{"compound": "clean (110) surface of RuAl", "system": "surface Ru atom (bonded to 6 Al and 4 Ru, and to Si of the adsorbate; 0.1 Å above the adsorbate-free surface's top heavy atom; one of 2 alike) beside reacted SiCl2 (split into ClSi (on Al and Ru) and Cl (on Al and Ru)), adsorbate coverage of 1.00 per nm²", "method": "r²SCAN ΔSCF on r²SCAN+rVV10 geometries", "remark": "its lab check passed, but had no case like this; its calibration, in a metal, may not carry over; other products may be lower", "BE(Ru 3d5/2) relative to the Fermi edge with single-line experimental calibration [eV]": 278.82}
{"compound": "(2×2)-O/Ru(0001) (0.25 ML, hcp hollow)", "system": "Ru atom (bonded to 10 C) of intact adsorbed RuCp2, adsorbate coverage of 0.99 per nm²", "method": "r²SCAN ΔSCF on r²SCAN+rVV10 geometries", "remark": "its lab check passed, but had no case like this; less sure for a transition metal in a compound", "BE(Ru 3d5/2) relative to the Fermi edge with single-line experimental calibration [eV]": 280.23, "Ru 3d5/2 chemical shift referenced to the substrate's own Ru 3d5/2 line [eV]": 0.24, "ΔBE_initial(Ru 3d5/2) vs. substrate peak [eV]": -1.26, "Ru 3d5/2 XPS shift due to final-state effects, measured from the substrate's own peak [eV]": 1.50}